First-principles data

Task: estimate the r2SCAN meta-GGA result for a neutral vacancy on the Ru sublattice (v<sub>Ru</sub>) in hexagonal Ir<sub>3</sub>Ru<sub>3</sub>V<sub>2</sub> (P-6m2, No. 187) (vs. pure elements, 24 atoms/cell).
Answer: formation energy 2.22 eV

Q: What does HSE06 hybrid DFT give for Pd substituting for Ag in chalcopyrite AgGaS2 (I-42d) (25% Pd)?
A: The lattice constant a is 5.787 Å, the lattice constant c is 10.21 Å, the mean distance from the doped site to its 4 nearest neighbours is 2.476 Å and the change in volume per atom is -1.800 %.

Task: estimate the DFT-LDA result for ullmannite-type BiIrTe (remark: doubtful: it includes the strain energy of another functional's geometry).
Answer: formation energy -0.25 eV/atom

Task: estimate the SevenNet-0 (machine-learned potential) result for rhombohedral PtKF<sub>6</sub> (R-3, No. 148).
Answer: volume 15.4 Å³/atom

Q: What does r2SCAN meta-GGA give for the (100) surface plane of tetragonal Ni<sub>2</sub>PtTi<sub>2</sub> (P4/mbm, No. 127) (13.4-Å-thick slab)?
A: The density of states within about 0.2 eV of the Fermi level is 0.670 states/eV per atom.

Q: What does r2SCAN meta-GGA give for Mg incorporated on the In sublattice (Mg<sub>In</sub>) (site 2 of 5) in monoclinic GaIn<sub>5</sub>P<sub>4</sub>Sb<sub>2</sub> (Cm, No. 8) (1-in-15 replacement)?
A: The substitution energy is -0.10 eV.

Task: estimate the r2SCAN meta-GGA result for hexagonal Sc<sub>7</sub>P<sub>3</sub> (P6<sub>3</sub>mc, No. 186).
Answer: lattice constant a 8.968 Å and lattice constant c 5.684 Å

Q: What does PET-OMat-S (machine-learned potential) give for monoclinic Pd<sub>9</sub>Co<sub>3</sub>V<sub>8</sub> (Cm, No. 8)?
A: The shear modulus (Hill average) is 58.17 GPa, the Young's modulus (Hill average) is 155.4 GPa, the highest zone-centre vibration of the computed cell is 249.6 cm⁻¹, the energy of mixing from V2Co3 and V2Pd3 in the Cmcm structure is 38.59 meV/atom, the Poisson's ratio (Hill average) is 0.336 and the longitudinal speed of sound in a polycrystal is 5.032 km/s.

Task: estimate the HSE06 hybrid DFT result for a neutral Nb antisite on the Zr site (Nb<sub>Zr</sub>) in tetragonal Ru<sub>2</sub>NbZr (P4/mmm, No. 123) (calculated in a cell of 32 atoms).
Answer: density of states within about 0.4 eV of the Fermi level 0.535 states/eV per atom

Q: What does r2SCAN meta-GGA give for Mo substituting for Ti in TiRh3 (Pm-3m) (1 in 8)?
A: The density of states within about 0.4 eV of the Fermi level is 0.758 states/eV per atom.

Q: What does HSE06 hybrid DFT give for the (11-20) surface of CuAl4 (R-3m) (11.2 Å film)?
A: The density of states within about 0.2 eV of the Fermi level is 0.333 states/eV per atom.

Q: What does HISS give for the (10-10) surface plane of hexagonal Al<sub>2</sub>InC (P6<sub>3</sub>/mmc, No. 194) (5.4-Å-thick slab)?
A: The theoretical band gap is 0.00 eV.